Simulation summary

* As1 P1 Sc2 (11-20) (P6_3/mmc, #194), 3.8 Å thick: DFT-HSE06 calculated min. direct gap 1.786 eV